First-principles data

compound	space group	method	remark	ΔE_mix vs. P42/m ZrP2S6 and P42/m ZrAs2S6 [meV per atom]
ZrAsPS6	Pm	DFT (PBEsol)	doubtful: it includes the strain energy of another functional's geometry	3.048